Calculated properties

ωB97X-D3(BJ) gives gaseous Ru(OAc)3⁺ (triplet, cation of: tris(acetato)ruthenium) a ZPVE of 4.257 eV. ωB97M-V//ωB97X-D3(BJ) predicts that I⁺ elimination from GeF3I⁺ in vacuum to yield GeF3 (remark: not checked against measurements) has an E_diss at 0 K of 2.37 eV. r2SCAN ΔSCF on r2SCAN+rVV10 geometries predicts that a surface Ti atom (bonded to 8 Si, and to S of the adsorbate; level with the adsorbate-free surface's top heavy atom) beside intact adsorbed MeSH on bare, unpassivated (001) surface of the C54 polymorph of TiSi2 (0.64 nm⁻² coverage) (remark: its lab check passed, but had no case like this; the thin slab distorts; the surface is metastable, as it has a lower form; its calibration, in a metal, may not carry over) has a Ti 2p3/2 binding energy (referenced to the Fermi level, calibrated to one measured line) of 453.86 eV. transition-state theory on r2SCAN+rVV10 gives the reaction [C4H7O2]* + Ru(tmm)(CO)3 → [C4H7O2]Ru(tmm)(CO)2* + CO (Ru(tmm)(CO)3 = tricarbonyl(trimethylenemethane)ruthenium) at a full inhibitor layer of butanoic acid (bound by nPrCOOH + OH* → C4H7O2* + H2O; 0.7 per nm²) on SiOCH model surface of methylated a-SiO2 (2.8 Si-CH3/nm², 1.4 OH/nm²) (supercell area 1.45 nm², p_gas = 10 Pa) (remark: not checked against measurements; an unconfirmed saddle; one patch of a glass that a learned potential made; the slab may have a lower form; with estimated vibrations) a log10(r_net / s⁻¹) per site at 150 °C, competing reactions neglected of -18.2, a log10(r_net / s⁻¹) per site at 250 °C, competing reactions neglected of -14.8 and a log10(r_net / s⁻¹) per site at 350 °C, competing reactions neglected of -12.5. PW6B95-D3(BJ)//ωB97X-D3(BJ) predicts that the abstraction ReF6(g) + H(g) → ReF5(g) + HF(g) (remark: the same calculation in ωB97M-V missed its lab check on activation energies; strong spin-orbit coupling is left out) has an enthalpic barrier at 298 K from infinitely separated reactants along the triplet reaction path of 11.9 kJ/mol. r2SCAN + Boltzmann transport predicts that Rh3W (space group P6_3/mmc, hexagonal) (remark: this method missed its lab check) has a phonon-limited electrical resistivity along a at 373 K of 29.2 μΩ·cm, a phonon-limited electrical resistivity along c at 373 K of 24.0 μΩ·cm and a phonon-limited electrical resistivity at 373 K, averaged over directions of 27.2 μΩ·cm. r2SCAN with HSE06 band edges predicts that an Y_Si center in zinc-blende Ge0.5Si0.5 (space group F-43m, cubic) (remark: this method missed its lab check) has a maximum stable charge state, q_max of 1 e and a minimum stable charge q_min of -1 e. ωB97X-D3(BJ) gives the reactant complex of the gas-phase reaction Si(CH3)2(N(CH3)2)2 + cyclo[NHSiH2NHSiH2] → Si(CH3)2(N(CH3)2)(cyclo[NSiH2NHSiH2]) + HN(CH3)2 (singlet; second reactant: a molecular model of a silazane ring of two Si; surface modeled: silicon nitride) a H-N internuclear distance for the bond formed in going from reactants to products of 2.35 Å and a Mayer bond order of the H–N bond formed in the reaction of 0.00. ωB97X-D3(BJ) gives the TS of the silylation TaBr5(g) + SiH4(g) → Ta(SiH3)Br4(g) + HBr(g) (singlet pathway) an incipient H–Br bond distance of 1.46 Å and a Mayer bond index for the forming H-Br bond of 0.80. r2SCAN+rVV10//rev-vdW-DF2 predicts that CH3NCH2 adsorbed on Si-terminated tetragonal MoSi2(112) precovered with 1.6 N(CH3)2 per nm² (1.24 nm² cell) (remark: the same calculation in rev-vdW-DF2 missed its lab check on clean surfaces) has an energy of adsorption (negative = exothermic) of -1.71 eV and a change in adsorption energy relative to the clean surface (positive = weaker binding) of 0.11 eV. HSE06 predicts that the (Fe_i–H_i) defect complex in c-silicon (total spin moment of 2 μB in the +1 charge state and 3 μB in the 0 charge state, with a metastable structure in the +1 charge state) has a mass-weighted lattice relaxation ΔQ between the +1 and 0 charge states of 1.31 amu^½ Å and a maximum displacement of any atom between the q = +1 and q = 0 geometries of 0.14 Å. transition-state theory on r2SCAN+rVV10 gives the reaction [C2F3O2]* + Mo(CO)6 → [C2F3O2]Mo(CO)5* + CO at a full inhibitor layer of CF3COOH (bound by CF3COOH + NH2* → C2O2F3* + NH3; 3.4 per nm²) on a-Si3N4 slab terminated by NH2 (4.3 nm⁻²) and NH (4.3 nm⁻²) (supercell area 1.16 nm², p_gas = 10 Pa) (remark: not checked against measurements; its edge-sharing tetrahedra may be unusually reactive; one patch of a glass that a learned potential made; the slab has a lower form; with estimated vibrations) a log10(r_net / s⁻¹) per site at 150 °C, competing reactions neglected of -10.4, a log10(r_net / s⁻¹) per site at 250 °C, competing reactions neglected of -8.4 and a log10(r_net / s⁻¹) per site at 350 °C, competing reactions neglected of -7.0. B2GP-PLYP-D3(BJ)//ωB97X-D3(BJ) predicts that electron-impact polar dissociation of Si(NH2) gas to NH2⁻ + Si⁺ (remark: not checked against measurements) has a 0 K thermochemical threshold energy of 11.69 eV. r2SCAN+rVV10 on rev-vdW-DF2 geometries gives an ordered monolayer of the thiol C12H10S (R-SH → RS* + ½ H2, R = biphenyl-4-yl) on clean gold (111) surface (remark: this kind of calculation missed its lab check; without the metal adatoms that real thiolates bind; without the herringbone reconstruction) a packing density with the lowest energy per molecule among 3.43, 3.92 and 4.58 of 3.43 molecules/nm². DD-PBE0 predicts that an O2_i molecule in a-In-Ga-Zn-O at an In:Ga:Zn atomic ratio of 1:4:1 (vs. gas-phase O2, Fermi level set to the CB edge, site by a void, relaxed structure for q = 0: triplet O2, zero metal coordination on each O) (remark: a learned potential made the glass; not checked against measurements, and a related check on crystals missed; without dispersion; one site in one model) has a formation energy of the defect in the 0 charge state of 0.88 eV, a formation energy of the defect in the -1 charge state of -0.57 eV and a formation energy of the defect in the -2 charge state of -1.69 eV. r²SCAN predicts that W in place of Si at the WSi2(110) (tetragonal) / TiN(111) (N-terminated) coincidence interface (most stable site, 0.71 nm² per antisite atom, 4:9 coincidence of surface unit cells, 0.2° in-plane rotation, strain in TiN of 1.2% and 0.4%) (remark: an idealized interface, with no sites tried inside the TiN) has a nearest-neighbour W-N distance of the antisite atom of 2.27 Å, a nearest-neighbour W-Si distance of the antisite atom of 2.68 Å, a shortest W-W bond length at the antisite atom of 2.69 Å, a Bader charge of the W antisite of 0.65 e, a Hirshfeld spin moment of the W antisite atom of 0.00 μ_B and a V_Voronoi of the W antisite atom of 15.1 Å3. r2SCAN+rVV10 gives the layered Ruddlesden-Popper perovskite Ba2SnO4 (I4/mmm, cell relaxed at zero pressure) (remark: not checked against measurements) a mean barium–ligand distance of 2.839 Å, a minimum bond length around Ba of 2.627 Å, an effective coordination number of Ba of 8.7, a maximum deviation of barium from its ideal crystallographic position of 0.05 Å, a mean tin–ligand distance of 2.070 Å and a minimum bond length around Sn of 2.067 Å. ωB97M-V//ωB97X-D3(BJ) predicts that the gas-phase dissociative electron attachment e⁻ + SnCl3(dmae) → SnCl3 + dmae⁻ (dmae: 2-dimethylaminoethoxo) (remark: not checked against measurements) has a 0 K thermochemical threshold energy of 1.99 eV. B2GP-PLYP-D3(BJ)//ωB97X-D3(BJ) gives the gas-phase dissociative electron attachment e⁻ + SnEtCl3 → SnEtCl2 + Cl⁻ (remark: not checked against measurements) a 0 K thermochemical threshold energy of 0.18 eV. r²SCAN gives a Zn atom (bonded to 4 O; 2.91 Å from the defect) at interstitial H (charge +1; as a hydroxyl; nearest metals Zn at 2.4 Å, In at 2.5 Å, In at 2.8 Å, Ga at 2.9 Å and Zn at 2.9 Å) in amorphous In-Ga-Zn oxide (In:Ga:Zn = 1:3:2) (remark: such values missed their lab check; a learned potential made the glass) an electric quadrupole interaction constant C_Q(⁶⁷Zn) of 18.9 MHz and an electric field gradient asymmetry parameter of 0.46. scalar-relativistic r2SCAN predicts that a two-atom system of uncharged O and Ga in free space (pair potential normalized to the Coulomb repulsion of the bare nuclei, lowest electronic state obtained) (remark: not checked against measurements) has a screening function φ(0.125 Å) of 0.411, a screening function φ(0.15 Å) of 0.354, a screening function φ(0.2 Å) of 0.268, a screening function φ(0.25 Å) of 0.211, a screening function φ(0.3 Å) of 0.171 and a screening function φ(0.35 Å) of 0.136. r²SCAN gives an O atom (bonded to 3 Ga; 2.64 Å from the defect) at interstitial H (charge +1; as a hydroxyl; nearest metals Ga at 2.5 Å, Ga at 2.7 Å, In at 2.7 Å, In at 2.7 Å and Ga at 2.8 Å) in amorphous In-Ga-O with In:Ga = 1:1 (remark: such values missed their lab check; a learned potential made the glass) a ¹⁷O C_Q of 5.93 MHz and an electric field gradient asymmetry parameter of 0.31. LAK on r2SCAN geometries gives an O atom (bonded to 2 In and 1 Ga; 3.05 Å from the defect) at interstitial H (charge -1; as a hydroxyl; nearest metals Ga at 2.4 Å, In at 2.6 Å, In at 2.7 Å, Zn at 3.3 Å and In at 3.6 Å) in amorphous mixed oxide of indium, gallium and zinc in the atomic proportions 3:1:2 (remark: such values missed their lab check; a learned potential made the glass; it may ionize in a larger cell; metals trap two of the electrons, and in HSE06 such forms are almost never as stable as charge +1) a ¹⁷O C_Q of 4.21 MHz. r2SCAN+rVV10 on rescaled rev-vdW-DF2 geometries predicts that substitutional Sc at a top-layer Si site of Ni/Si-terminated NiSi(111) (axes chosen so that b < a < c) (remark: the same calculation in rev-vdW-DF2 missed its lab check on pure metals) has a substitutional energy of Sc at the Si site (μ_Sc and μ_Si from the pure solids) of -1.10 eV and a segregation energy ΔE_seg referenced to a like site 4.9 Å beneath the surface (negative values favour this site) of -1.20 eV. r²SCAN gives V_Al-mediated In_Al diffusion in fcc aluminum (path: the lowest for long-range travel) (remark: the same calculation in PBEsol missed its lab check) a lowest principal value of the migration dipole tensor, P_saddle − ⟨P_ground⟩ with the ground state averaged over its orientations (positive when it dilates the lattice) of -0.5 eV, an intermediate principal value of the saddle-point elastic dipole tensor relative to the orientation-averaged ground state (positive = expansive) of 1.9 eV and a largest principal value of the saddle-point elastic dipole tensor relative to the orientationally averaged ground-state dipole tensor (positive for lattice expansion) of 5.9 eV. r2SCAN+rVV10//rev-vdW-DF2 predicts that SiH2OCH3* → CH3O* + SiH2* on Si-terminated TaSi2(10-12) (remark: not checked against measurements; the surface itself rearranges) has a ΔE of reaction with adsorbates at infinite separation of -0.26 eV. HSE06 on r2SCAN geometries predicts that an O atom (bonded to 1 In, 1 Ga and 2 Zn; to 1 In, 1 Ga and 1 Zn without the defect; 3.15 Å from the defect) at an O vacancy (charge 0; the missing O was bonded to 2 In, 1 Ga and 1 Zn; nearest metals Zn at 1.5 Å, In at 1.9 Å, Ga at 2.5 Å, In at 2.6 Å and Zn at 3.1 Å) in amorphous mixed oxide of indium, gallium and zinc in the atomic proportions 2:1:2 (remark: such values missed their lab check; a learned potential made the glass) has a ¹⁷O C_Q of 3.51 MHz. HSE06 (relaxed in HSE06) predicts that self-trapped holes (a peroxide at charge +2) in amorphous In-Zn oxide (In:Zn = 1:1) (on atoms within a few Å of an O site at the top of the valence band, originally bonded to Zn at 1.90 Å, Zn at 1.92 Å, In at 2.13 Å, Fermi level at the conduction band minimum, against the perfect film) (remark: a learned potential made the glass; not checked against measurements, and a related check on crystals missed; one site in one model) has a formation energy of the defect in the +1 charge state of 1.60 eV. LDA gives Pca21-phase ZrO2 with silicon on 6.25% of its cation sites and charge-uncompensated vacancies on 3.12% of its O sites (fully relaxed, one Zr30Si2O62 SQS, uniform shift-across (SA) switching path through Pbcm, O passing through the cation planes) (remark: the same calculation in r2SCAN+rVV10 missed its lab check; real films switch at far lower fields) an intrinsic coercive field for forward switching, from the steepest slope of the energy path of 17.4 MV/cm and a homogeneous-switching coercive field from the path's steepest slope, backward of 23.3 MV/cm. r2SCAN-D4/SMD//B3LYP-D4 with no outer waters and a literature proton hydration energy predicts that the aqueous equilibrium [GeF4(OH)(H2O)]⁻ ⇌ [GeF4(OH)2]²⁻ + H⁺ (remark: the same calculation in ωB97M-V/SMD missed its lab check; the method's mean absolute error on like measurements is 4.0 log units) has a pKa (25 °C) of 7.5. rev-vdW-DF2 predicts that adsorbed HF on bare Ni(100) (molecular adsorption, coverage 1.04 nm⁻²) (remark: the same calculation in r2SCAN+rVV10 missed its lab check) has an adsorption energy, defined as E(adsorbate/surface) − E(surface) − E(free adsorbate) of -0.19 eV. r²SCAN gives the anti-phase boundary on the (110) plane in zinc(II) selenide (ZnSe) (space group F-43m, cubic) (after in-plane rigid-body translation from the ideal configuration) (remark: not checked against measurements) a planar fault energy of 1940 mJ/m².